DFT results

r²SCAN run on Ca8AgIn2 in C2/m finished: compression modulus = 26 GPa
r²SCAN run on orthorhombic Sc3AsO7 in No. 20 finished: compression modulus = 188 GPa